Simulation summary

- MoN (P63/mmc), -1.5% biaxial strain in the (11-20) plane, other dimensions held: r2SCAN average nearest-neighbor distance 2.129 Å, shortest bond length from Mo to its first coordination sphere 2.112 Å, longest Mo–neighbour distance in the first coordination sphere 2.185 Å
- O4 Sb1 Ta1 (Cmc2$_1$): rMGGAC conduction-band effective mass 1.40 m₀
- Mn4GaC2As (P-6m2): r2SCAN total magnetic moment per atom 1.17 μB/atom
- Cu2 Ru3 Ti2 W1 (P4mm), on the lattice of Ta2Ti2WRu3: SevenNet-0 (machine-learned potential) bulk modulus 127 GPa
- ordered Hf$_{0.25}$Zr$_{0.75}$S$_{0.75}$Se$_{1.25}$ (Cm): PET-OMat-S+D3(BJ) (machine-learned potential) (remark: without LO-TO splitting) maximum zone-center phonon frequency (no LO-TO splitting) 317 cm^-1
- KGaSnS4 (I-4): r2SCAN bulk modulus 21 GPa
- Ni5 Si1 (P$\bar{6}$2m): r2SCAN lattice parameter a 4.244 Å, c-axis length 3.999 Å, D$_{calc}$ 8.559 g/cm^3, average nearest-neighbor distance 2.444 Å, shortest bond length from Si to its first coordination sphere 2.446 Å, longest Si–neighbour distance in the first coordination sphere 2.450 Å
- Cd2 Pb1 Se4 Zn1 (Pm), Pm order with 46% unlike pairs: r2SCAN V/N 29.4 Å^3/atom
- Hf3 O9 Pb2 Sr1 (Cmmm): BEEF-vdW V/N 14.4 Å^3/atom
- Au1 Bi2 Cu1 Te6 (Cm), +1.6% uniaxial strain along [001]: HSE06 calculated energy band gap 0.51 eV
- Cd1 Cu1 Se4 Ti1 (I$\bar{4}$): MACE-MPA-0 (machine-learned potential) (remark: doubtful: it relaxed to a cell whose proportions differ from the given one's by over 8%) elastic constant C$_{44}$ 9.89 GPa, VRH Poisson's ratio 0.290, polycrystalline longitudinal elastic wave velocity v$_l$ 2.409 km/s, v$_t$ (polycrystal) 1.310 km/s, Debye temperature from elastic constants 145.5 K
- MgY (Pm-3m), on the lattice of MgLa: HSE12+SOC density of states within about 0.2 eV of the Fermi energy 0.797 states/eV per atom, Fermi velocity averaged over the Fermi surface 4.812 10⁵ m/s, shear modulus (VRH average) 22.71 GPa, E$_{VRH}$ 52.94 GPa, elastic constant C$_{11}$ 40.95 GPa, elastic constant C$_{12}$ 19.12 GPa [experiment: unstrained MgY (Pm-3m): shear modulus 26.8 GPa (Voigt average from measured stiffnesses), C11 53.3 GPa, C12 36.4 GPa]